First-principles data

formula, symmetry, case, method, remark, result, experiment
4H-zinc sulfide, -, "Cu at the Zn position, on the 2b lattice site, (x, y, z) = (1/3, 2/3, 0.25)", r2SCAN with HSE06 band edges, further charges may be stable, trap level Et − Ev (0/−) 1.16 eV; trap depth Ec − Et (0/−) 2.25 eV, "ZnS (phase not stated): defect level above the valence band 1250 meV (for Cu, acceptor); ZnS (zinc blende, F-43m): defect level above the valence band 1.2 eV (for Cu, acceptor)"
magnesium aluminum sulfide Mg2Al2S5, P-3m1, "Mg monovacancy, growth conditions giving the lowest defect formation energy", r2SCAN+rVV10 with HSE06 band edges, further charges may be stable, defect formation enthalpy with the Fermi energy at midgap 1.47 eV, -
TeI3Cl, Pmn21, -, r2SCAN+rVV10, -, energy above the convex hull 56 meV atom⁻¹; atomisation energy per atom 1.88 eV/atom; mass density 4.55 g/cm^3; formation energy with SOC -0.239 eV/atom, -
CuAg2AsO4, P1, Si at the As position, r2SCAN with HSE06 band edges, further charges may be stable, number of unpaired spins in charge state 0 1; number of unpaired spins in charge state -1 0.00, -
thallium chloride TlCl2, I41/a, "(101) facet, terminated by TlCl over Cl", r2SCAN+rVV10, -, outward shift δz of outer Cl atoms with respect to mid-slab 0.09 Å; outward shift δz of outer Tl atoms with respect to mid-slab -0.21 Å, -
SnS2, R-3m, "Ni on Sn's site, site 6c at 0 0 0.44", r2SCAN+rVV10 with HSE06 band edges, further charges may be stable, full width at half maximum of the emission band at 300 K for hole capture at charge -1 0.36 eV, -
tin(IV) fluoride, I4/mmm, Ni at the Sn position, r2SCAN+rVV10 with HSE06 band edges, -, number of unpaired spins in charge state -2 2, -
Ni5GeSe2, I4/mmm, -, r2SCAN+rVV10, -, E_exf per unit area 30.0 meV Å⁻²; energy of exfoliation 48 meV atom⁻¹; N(EF) of the monolayer 0.44 per eV per atom; monolayer work function 4.76 eV; layer thickness d (between outermost atomic centres) 6.39 Å, -
Be2GeSiP4, I-4, "Sb at the Ge position, growth conditions giving the lowest defect formation energy", r2SCAN with HSE06 band edges, -, defect formation enthalpy with the Fermi energy at midgap 1.14 eV, -
GaSbAs (As fraction 0.378), F-43m, random-alloy phase, HSE06, -, theoretical band gap 0.8 eV, -
Sr2CaMoO6, P21/c, "(10-1) surface, ending in O over O and O, from the bulk band edges", HSE06, -, ionisation energy 7.1 eV, -
InGa3N4, P-43m, Mg on In's site, r2SCAN with HSE06 band edges, further charges may be stable, trap level Et − Ev (0/−) 0.46 eV; trap depth Ec − Et (0/−) 1.68 eV, -
Cu2CdSiS4, Pmn21, "Cd on Cu's site, in the growth that favours it most", r2SCAN with HSE06 band edges, further charges may be stable, defect formation enthalpy with the Fermi energy at midgap 0.75 eV, -
K3NS2O6·H2O, P-1, "(010) facet, terminated by OH over O", r2SCAN, -, E_surf 0.3 J/m^2, -
pseudo-scheelite cesium perrhenate, -, "(011) facet, terminated by a half layer of O over Re, a half layer of O and O", r2SCAN, -, outward shift δz of outer O atoms with respect to mid-slab -0.16 Å, -
bismuth indium iridium oxide BiIn2IrO8, Cmmm, "(010) facet, terminated by 2 O over BiIn2IrO4", r2SCAN, -, magnetization integrated within the sphere around each topmost Ir atom 0.78 μB, -
La0.75Sr0.25Rh2Ge2, I4/mmm, random-alloy phase, r2SCAN, -, average volume per atom 19 Å3/atom, -
4H-silicon carbide, P63mc, Ga at the Si position next to a Si monovacancy, r2SCAN, Ga_Si–v_Si can rearrange into a lower defect; v_Si can rearrange into a lower defect, "binding energy Eb (Ga_Si[−] + V_Si[−] -> (Ga_Si–V_Si)[2−], energy released on pairing) -0.56 eV; binding energy Eb (Ga_Si[−] + V_Si[2−] -> (Ga_Si–V_Si)[3−], energy released on pairing) -0.83 eV", -
ordered TiGe0.5Si1.5, Pmmn, "(001) facet, terminated by Si over Ti and, on the other side, terminated by Ge over Ti", r2SCAN, -, mean surface energy γ 1.44 J/m^2; azimuthally averaged mean surface stress (tensile > 0) 2.0 N/m, -
indium manganite, P63/mmc, "(10-11) facet, terminated by a half layer of In over 2 O", r2SCAN+U, -, E_surf 1.3 J/m^2, -
yttrium aluminium monoclinic (YAM), -, "(011) facet, terminated by O over O and Al", r2SCAN, -, E − E_VBM of occupied surface states 1.00 eV; unoccupied surface-state position below the conduction band edge 0.91 eV; direction-averaged surface stress (tensile positive) 1.2 N/m, -
Ga2SiSe, I-42d, -, r2SCAN with HSE06 band edges, -, p-type doping limit above the VBM 0.34 eV; EC − EF at the n-type dopability limit 0.48 eV, -
quartz-type germanium dioxide, -, Li in an interstitial position, r2SCAN with HSE06 band edges, further charges may be stable, number of unpaired spins in charge state +1 0.00; number of unpaired spins in charge state 0 1, -
diamond cubic silicon, Fd-3m, substitutional Au next to substitutional Sn, HSE06, -, trap level Et − Ev (+/0) 0.35 eV; trap depth Ec − Et (+/0) 0.79 eV; trap level Et − Ev (0/−) 0.74 eV; trap depth Ec − Et (0/−) 0.41 eV, -